DFT results

r2SCAN predicts that a (0001)-oriented scandium oxide surface (R-3c, #167) (film thickness 7.2 Å) has a computed lowest direct band-gap energy E_dir of 5.548 eV. Measurements on bulk Sc2O3 (Ia-3) find a band gap of 6.0 eV (approximate).
PBE gives Si₅Sn (P3m1, #156) (remark: doubtful: the gap is so narrow that the bands may be crossed or inverted) a computed lowest direct band-gap energy E_dir of 0.344 eV.
r2SCAN predicts that cadmium at the lithium position in H₃Li₂Rb (P-3m1, #164) (on 1 of 8 sublattice sites) has an energy of substitution of 2.12 eV.
LDA gives a film with its surfaces parallel to the (0001) planes of lithium niobate (approximately 9 Å thick, with K on the outermost Li sites) an IP of 3.70 eV.
rev-vdW-DF2 gives a neutral selenium-site vacancy (next to 3 Pb and 3 Sn) in PbSe₃SnZn (P3m1, #156) (24 atoms per supercell, pure elements as reference) a formation energy of 1.78 eV.
rev-vdW-DF2 predicts that arsenic at the tellurium position (site 1 of 3) in ordered MoSe₀.₅Te₁.₅ (P2₁/m, #11) (with 16.7% arsenic) has an average distance from the dopant site to its 3 nearest neighbors of 2.531 Å and a change in average atomic volume of -5.189 %.
PBEsol predicts that a neutral interstitial copper atom in CGe₂Si₃ (P3m1, #156) (24 atoms per supercell, pure elements as reference) has a formation energy of 0.77 eV.
HSE06 gives a neutral nitrogen-site vacancy (next to 2 Ge and 1 Si) in ordered Ge₁.₅Si₁.₅N₄ (R3, #146) (28 atoms/cell) (remark: doubtful: the k-mesh, or the interpolation on it, may be too coarse) a computed largest eigenvalue gap in the neighborhood of the Fermi level of 1.796 eV, a computed ε(lowest unoccupied) − ε(highest occupied) of 0.000 eV, a net μ_spin per cell of 0.250 μ_B and a largest on-site spin moment of 0.043 μ_B.
PET-MAD-S 1.6 (machine-learned potential) predicts that a (100)-oriented ordered Ta₀.₅Nb₀.₅N surface (Imm2, #44) (film thickness 5.9 Å) has a specific surface energy of 3.34 J/m².
LDA gives a (0001)-oriented beta-silicon nitride surface (P6₃/m, #176) (film thickness 4.4 Å) (remark: doubtful: it includes the strain energy of another functional's geometry) a specific surface energy of 3.38 J/m². In experiments on Si3N4 (phase not stated), the mean surface energy is 1.8 J/m² (powder, clean, not oxidised).
HSE06 gives a neutral interstitial fluorine atom in zincblende Si₀.₅Ge₀.₅ (F-43m, #216) (32 atoms/cell) (remark: doubtful) a net μ_spin per cell of 0.496 μ_B and a largest on-site spin moment of 0.075 μ_B.
PBEsol gives the (11-20) surface of ScAlP2 (P3m1) (4.0 Å film) a mean nearest-neighbour (NN) spacing of 2.349 Å, a slab thickness d between the centres of the outermost atoms of 2.271 Å and a separation of the closest pair of atoms of 2.301 Å.
PBE+D3 predicts that AgIn₂Li₂ (R3m, #160) has a density of electronic states g(E) within roughly 0.4 eV on either side of the Fermi level of 0.220 states/eV per atom.
r2SCAN gives the (101) surface of Zr2Fe (I4/mcm) (6.3 Å film) a mean nearest-neighbour (NN) spacing of 2.508 Å, a slab thickness d between the centres of the outermost atoms of 4.658 Å and a separation of the closest pair of atoms of 2.466 Å.
PBE gives aluminum at the manganese position in As₂KMn₂ (I4/mmm, #139) (on 1 of 10 sublattice sites) an energy of substitution of -0.39 eV.
LDA predicts that the (100) surface of AuSn2 (Pbca) (3.5 Å film) has a work function Φ of 4.54 eV.
PBEsol predicts that a (11-20)-oriented zinc silicon nitride surface (P3m1, #156) (film thickness 6.1 Å) has a specific surface energy of 1.22 J/m².
LDA predicts that Cs₂INO₈ (I-4m2, #119) (remark: doubtful: the average over energy may be far from the value at the Fermi level itself, and can even change the other way) has a density of electronic states g(E) within roughly 0.4 eV on either side of the Fermi level of 0.631 states/eV per atom.
PBEsol gives tungsten mononitride (P6₃mc, #186) a density of electronic states g(E) within roughly 0.4 eV on either side of the Fermi level of 0.657 states/eV per atom.
PBEsol gives bismuth at the germanium position (site 5 of 5) in ordered Sn₀.₁Si₀.₄Ge₀.₅ (Cm, #8) (on 1 of 15 sublattice sites) a computed largest eigenvalue gap in the neighborhood of the Fermi level of 0.243 eV and a computed ε(lowest unoccupied) − ε(highest occupied) of 0.000 eV.
optB88-vdW gives Cs2CoNiCl6 (P-3m1) a net magnetization of 0.50 μB/atom.
PBEsol predicts that NbO₅Ta (P2/m, #10) has a lattice constant a of 6.194 Å, a b lattice parameter of 3.783 Å and a unit-cell parameter c of 7.330 Å.
r2SCAN+rVV10 gives As substituting for S (next to 2 Mo and 1 Nb) in a sheet of NbMoS4 (12.5% As) a work function Φ of 6.08 eV.
PBEsol predicts that the (11-20) surface of B2NP (R3m) (4.3 Å film) has a work function Φ of 5.53 eV.
rev-vdW-DF2 predicts that a two-dimensional (2D) nanosheet of γ-indium monoselenide (R3m, #160) (number of layers: 1) (remark: doubtful: it includes the strain energy of another functional's geometry) has a formation energy from the elements of -0.43 eV/atom.
rev-vdW-DF2 gives a two-dimensional (2D) nanosheet of FNPbSn (Pmm2, #25) (2 monolayers) a density of electronic states g(E) within roughly 0.2 eV on either side of the Fermi level of 0.310 states/eV per atom.
LDA gives titanium monosilicide (Cmmm, #65) a formation energy from the elements of -0.60 eV/atom. As measured, TiSi (orthorhombic, Pnma) has a formation enthalpy of -0.85 eV/atom.
PBEsol predicts that the (110) surface of HfNbC2 (P4/mmm) (4.5 Å film) has a work function Φ of 3.29 eV.
PBE gives a neutral hafnium-site vacancy in ordered Hf₀.₅Zr₀.₅O₂ (P2₁, #4) (24 atoms/cell) a net μ_spin per cell of 4 μ_B and a largest on-site spin moment of 0.452 μ_B.
PBE predicts that the (101) surface of Ta2Si (I4/mcm) (7.8 Å film) has a density of electronic states g(E) within roughly 0.2 eV on either side of the Fermi level of 0.778 states/eV per atom.
rVV10 predicts that CN₃Zr₄ (C2/m, #12) has a density of electronic states g(E) within roughly 0.2 eV on either side of the Fermi level of 0.293 states/eV per atom.
r2SCAN+rVV10 predicts that a neutral phosphorus-site vacancy (site 3 of 6) in Al₅As₂Ga₂InP₆ (P1, #1) (32 atoms/cell) (remark: doubtful) has a net μ_spin per cell of 0.333 μ_B and a largest on-site spin moment of 0.046 μ_B.